First-principles data

According to r²SCAN, the La-Pd-Zn-Al compound LaPdZnAl2 (#44) has an interband contribution to ε2 at 0.5 eV of 60, an interband contribution to ε2 at 0.75 eV of 53, an interband contribution to ε2 at 1 eV of 45, an interband contribution to ε2 at 1.25 eV of 27, an interband contribution to ε2 at 1.5 eV of 21 and an interband contribution to ε2 at 2 eV of 15.
According to r²SCAN, Zr3Mn2Pd (P4/mmm) has an interband contribution to ε2 at 0.5 eV of 49, an interband contribution to ε2 at 0.75 eV of 39, an interband contribution to ε2 at 1 eV of 32, an interband contribution to ε2 at 1.25 eV of 24, an interband contribution to ε2 at 1.5 eV of 21 and an interband contribution to ε2 at 2 eV of 17.
According to r²SCAN, Nb5ZnSb2 (I4/mcm) has an interband contribution to ε2 at 0.5 eV of 81, an interband contribution to ε2 at 0.75 eV of 54, an interband contribution to ε2 at 1 eV of 40, an interband contribution to ε2 at 1.25 eV of 32, an interband contribution to ε2 at 1.5 eV of 31 and an interband contribution to ε2 at 2 eV of 23.
At the r²SCAN level, calcium gold silicide (CaAu2Si2) (#129) shows an interband contribution to ε2 at 3 eV of 12 and an interband contribution to ε2 at 5 eV of 6.9.
At the r²SCAN level, ScTiCu4ZnGa (#123) shows an interband contribution to ε2 at 3 eV of 11 and an interband contribution to ε2 at 5 eV of 14.
According to r²SCAN, the La-Rh-Pt-Al compound LaRhPtAl5 (#44) has an interband contribution to ε2 at 3 eV of 12 and an interband contribution to ε2 at 5 eV of 8.1.
According to r²SCAN, barium silver gallium silicide (Ba2AgGa4Si3) (#115) has an interband contribution to ε2 at 3 eV of 17 and an interband contribution to ε2 at 5 eV of 6.2.
At the r²SCAN level, Y2AgO4 (I4/mmm) shows an interband contribution to ε2 at 3 eV of 0.38 and an interband contribution to ε2 at 5 eV of 1.5.
At the r²SCAN level, barium rhodium silicide (Ba2Rh2Si) (#15) shows an interband contribution to ε2 at 3 eV of 12 and an interband contribution to ε2 at 5 eV of 4.6.
At the r²SCAN level, CaLa3Fe (Pm-3m) shows an interband contribution to ε2 at 0.5 eV of 92, an interband contribution to ε2 at 0.75 eV of 49, an interband contribution to ε2 at 1 eV of 34, an interband contribution to ε2 at 1.25 eV of 26, an interband contribution to ε2 at 1.5 eV of 20 and an interband contribution to ε2 at 2 eV of 19.
At the r²SCAN level, Mg4AlB10 (P6/mmm) shows an interband contribution to ε2 at 3 eV of 4.7 and an interband contribution to ε2 at 5 eV of 7.3.
At the r²SCAN level, the Pd-Ga-Bi compound Pd3GaBi2 (#36) shows an interband contribution to ε2 at 3 eV of 13 and an interband contribution to ε2 at 5 eV of 6.2.